Simulation summary

We ran r²SCAN on SrPd (Pm-3m) and found that its volumetric mass density is 6.34 g/cc, its E_hull (compound itself excluded from the hull) is 73 meV/atom, its cohesive energy of the solid is 3.48 eV/atom and its total DOS at the Fermi energy is 0.30 per eV per atom.

When L12 LaSn₃ is calculated with r²SCAN, the volumetric mass density is 7.42 g/cc and the total DOS at the Fermi energy is 0.66 per eV per atom.

We ran GGA-PBEsol on monoclinic C₆CaY₂ (C2/m) (compare: mixture) and found that its volume V from the PBE functional revised for solids (PBEsol) is 13.85 A^3/atom and its PBEsol formation enthalpy ΔHf at 0 K is -0.126 eV/atom.

We ran DD-r2SCANH with spin-orbit coupling on ferroelectric LiNbO3 (R3c) and found that its offset of the lowest direct gap above the band gap computed with DD-r²SCANH is 0.10 eV.